DFT results

| compound | symmetry | observed | method | calculated band gap [eV] |
|---|---|---|---|---|
| C49 zirconium disilicide | - | band gap = 0 eV (metallic, no gap) | r2SCAN | 0.0 |
| monoclinic Sr2PbWO6 | P21/c | - | DD-r2SCANH with spin-orbit coupling | 3.0 |
| syngenite K2Ca(SO4)2·H2O | - | - | r2SCAN | 6.3 |
| Hg(IO3)2 | P21/c | - | HSE06 | 3.0 |